Computed values

Within hybrid DFT (HSE06), Br1 H2 I3 Tl2 (Fmm2) (+1% biaxial strain in the (001) plane, other dimensions held) is found to have a mean distance to the nearest neighbour of 2.255 Å, a shortest distance from H to its first shell of neighbours of 1.517 Å and a longest distance from H to its first shell of neighbours of 1.905 Å.
As1 B4 P2 Sb1 (Amm2) was studied in DFT-PBEsol (remark: doubtful), where its static permittivity equals 10.6.
Within DFT-PBEsol, Au2 In8 Ni1 Pd1 (I4/mmm) (on the lattice of NiPdAu2Sn8) is found to have a lowest optical phonon at the zone centre (negative if imaginary) of 56.44 cm⁻¹.
Hf1 N4 Nb1 W2 (P3m1) was studied in r²SCAN+rVV10, where its volume equals 10.5 Å³ per atom.
Within SevenNet-l3i5+D3(BJ) (machine-learned potential), Ge1 O4 Pt1 (I4_1md) is found to have an energy of formation of -1.07 eV per atom.
Ag1 Pt1 W1 (P4/nmm) (+1.2% biaxial strain in the (001) plane) was studied in DFT-PBEsol, where its lowest optical phonon at the zone centre (negative if imaginary) equals 39.03 cm⁻¹.
Within HISS, MgScCu4 (F-43m) is found to have a Poisson's ratio (Hill average) of 0.262, a longitudinal speed of sound in a polycrystal of 5.299 km/s, a transverse speed of sound in a polycrystal of 3.008 km/s and an elastic Debye temperature of 405.3 K.
In2 Te5 (I4/m) (-1.5% biaxial strain in the (001) plane) was studied in HSE12s, where its lowest optical phonon at the zone centre (negative if imaginary) equals 45.83 cm⁻¹.
Within hybrid DFT (HSE06), Bi1 Li2 Mg2 Sb1 (P4mm) is found to have a calculated band gap of 0.95 eV.
InGaZnO4 (R3m) (at 10 GPa) was studied in DFT-PBEsol, where its lowest optical phonon at the zone centre (negative if imaginary) equals 83.61 cm⁻¹, its mean lattice thermal conductivity at 300 K equals 24.14 W/(m K), its lattice thermal conductivity across the c axis at 300 K equals 28.25 W/(m K), its lattice thermal conductivity along the c axis at 300 K equals 15.90 W/(m K) and its mean lattice thermal conductivity at 300 K with a single isotope of each element equals 24.79 W/(m K).
Within hybrid DFT (HSE06), In1 Zr3 (P6_3/mmc) is found to have a lowest optical phonon at the zone centre (negative if imaginary) of 101.2 cm⁻¹.
Within MACE-MPA-0 (machine-learned potential), Mg2Hg2Se3Te (R3m) (remark: without LO-TO splitting) is found to have a top optical phonon of 287 cm⁻¹.
Within optB88-vdW, C1 Lu4 N1 O2 (I4/mmm) (remark: doubtful: it includes the strain energy of another functional's geometry) is found to have an energy of formation of -2.33 eV per atom.
AgLiIn2Se4 (I-4) was studied in SOGGA, where its volume equals 26.3 Å³ per atom.
Within r²SCAN+D4, Ag3 Rb1 Te2 (P-3m1) is found to have a static permittivity of 7.0.
Within PET-OMAD-S (machine-learned potential), CdCaTe2 (P4/mmm) (remark: without LO-TO splitting) is found to have a top optical phonon of 191 cm⁻¹.